When Ga2BAsSb2 in I-4m2 is calculated with PBEsol, the V/N is 19 Å³/atom.
When In2AlGaAsSb3 in Amm2 (+5.4% shear strain between [001] and [010]) is calculated with PBEsol, the mean distance to the closest neighbouring atom is 2.629 Å, the smallest first-neighbour distance of indium is 2.639 Å and the longest center-to-vertex distance in the In coordination polyhedron is 2.808 Å.
We ran r2SCAN on a freestanding sheet of ZrSnS4 (zirconium tin sulfide) (+1% biaxial strain in its plane) and found that its electron affinity χ is 6.3 eV.
We ran PBE+D3(BJ) on NbPtSe4 (niobium platinum selenide) in P2/m (at 6 GPa) and found that its lattice constant a is 5.388 Å, its unit cell dimension b is 3.556 Å, its cell parameter along the c axis is 6.048 Å, its volumetric mass density is 8.657 g/cm³, its mean distance to the closest neighbouring atom is 2.535 Å and its smallest first-neighbour distance of niobium is 2.534 Å.
When ZnSe (zinc monoselenide) in P63mc (on the lattice of ZnS) is calculated with PBE0, the calculated bandgap energy is 3.7 eV. When unstrained ZnSe (wurtzite, P63mc) is measured, the band gap is 2.8 eV.
We ran AM05 on YTaO4 (yttrium orthotantalate) in I-4m2 and found that its calculated bandgap energy is 2.5 eV. Experimentally, YTaO4 (phase not stated) has an optical gap of 5.2 eV (luminescence excitation spectrum).
We ran LDA on ZrSi2N4 in Pm (-2.4% uniaxial strain along [010]) (remark: doubtful) and found that its directional harmonic mean hole mass ⟨1/m_h*⟩⁻¹ is 1.386 m₀.
When CdZnSSe in P3m1 (on the lattice of MgZnSSe) is calculated with PBE, the directional harmonic mean hole mass ⟨1/m_h*⟩⁻¹ is 0.345 m₀.
We ran GFN1-xTB (tight binding) on a freestanding sheet of ordered W0.5Mo0.5S2 (+1.5% biaxial strain in its plane) (remark: without LO-TO splitting) and found that its highest Γ-point phonon frequency is 423 1/cm.
We ran MS2 on hcp elemental tantalum in P63/mmc and found that its DOS near E_F (about ±0.2 eV) is 1.229 states/eV per atom and its avg. Fermi velocity v_F is 5.032 10⁵ m/s.
When AgAl intermetallic in P-6m2 (+1.6% biaxial strain in the (0001) plane) is calculated with LDA, the lattice constant a is 2.944 Å, the cell parameter along the c axis is 4.268 Å, the volumetric mass density is 6.992 g/cm³, the mean distance to the closest neighbouring atom is 2.728 Å, the smallest first-neighbour distance of silver is 2.728 Å and the longest center-to-vertex distance in the Ag coordination polyhedron is 2.944 Å.
When KLiMoO4 (potassium lithium molybdate) in Cm is calculated with LDA (remark: doubtful: it includes the strain energy of another functional's geometry), the formation energy per atom is -2.3 eV per atom.
When CoFe2 in Fmmm (-3% biaxial strain in the (001) plane) is calculated with MEAM (force field), the V/N is 11 Å³/atom.
When a freestanding sheet of HfSeTe is calculated with HSE03 (remark: doubtful: the gap is so narrow that the bands may be crossed or inverted), the calculated minimum direct band gap is 1.087 eV.
When glaserite-type K3NaCr2O8 (at 1.5 GPa) is calculated with PBE, the ΔV/V is -4.551 %.
We ran PBEsol on ordered HgSe0.5Te0.5 in P-4m2 (on the lattice of Cd2SeTe) (remark: without LO-TO splitting) and found that its highest Γ-point phonon frequency is 159 1/cm.